DFT results

Within optB88-vdW, CaGeP2 (space group I-42d) (remark: doubtful: it includes the strain energy of another functional's geometry) is found to have a formation energy of -0.6 eV atom⁻¹.

ordered MgSn0.5Ge0.5AsP (space group C2) was studied in mBJ, where its effective mass of electrons equals 0.19 m_0.

Within r2SCAN meta-GGA, CaZn3Al (space group I4mm) (on the lattice of SrZn3Al) is found to have an electronic DOS in a window of about ±0.2 eV centered on the Fermi energy of 0.410 states/eV per atom, a free-carrier plasma energy averaged over all directions of 6.459 eV, an ab-plane unscreened plasma frequency of 6.274 eV, a c-axis Drude plasma frequency of 6.816 eV, an orientation-averaged ρλ product of 10.93 10⁻¹⁶ Ω m² and a basal-plane ρλ of 10.92 10⁻¹⁶ Ω m².

Li2PbSe2 (space group P-3m1) was studied in r2SCAN meta-GGA, where its directionally averaged hole effective mass (harmonic mean) equals 0.500 m_0.

Si3CO8 (space group C2) was studied in DFT (PBEsol), where its longitudinal wave velocity of the polycrystalline aggregate equals 6.083 km s⁻¹, its transverse acoustic velocity v_T in polycrystalline form equals 4.318 km s⁻¹ and its Debye temperature from elastic constants equals 612.8 K.

CaGaAlSe4 (space group Cmcm) was studied in r2SCAN meta-GGA, where its ε_∞ (isotropic average) equals 5.399 and its orientationally averaged refractive index in the long-wavelength limit equals 2.324.

Within r2SCAN meta-GGA, HgCa2O3 (space group R-3m) (using the Cd2HgO3 cell parameters) is found to have a frequency of the lowest Γ-point optical mode (negative values denote imaginary frequencies) of 96.00 1/cm.

WNbTa4 (space group C2/m) (ε_biax = -0.8% in the (010) plane) was studied in DFT (PBEsol), where its frequency of the lowest Γ-point optical mode (negative values denote imaginary frequencies) equals 111.0 1/cm.

Within DFT-LDA, Pt2PdZrSc2 (space group C2/c) (ε_biax = -1% in the (001) plane) is found to have an electronic DOS in a window of about ±0.4 eV centered on the Fermi energy of 0.552 states/eV per atom.

SrGeP2O8 (space group C2/m) was studied in r2SCAN meta-GGA, where its calculated energy gap equals 5.3 eV.

Ta3MgC (space group Pm-3m) was studied in r2SCAN+SOC, where its electronic DOS in a window of about ±0.2 eV centered on the Fermi energy equals 0.891 states/eV per atom.

As measured, Zn0.6Mg0.4O (alloy, wurtzite, P63mc) has an optical gap of 4.35 eV (film, 298 K, direct-gap plot, excitonic edge, barrier layer, optical transmittance). Within HSE06 hybrid DFT, Mg2Zn3O5 (space group I-4m2) (-3% biaxial strain in the (001) plane, other dimensions held) is found to have a calculated energy gap of 3.3 eV.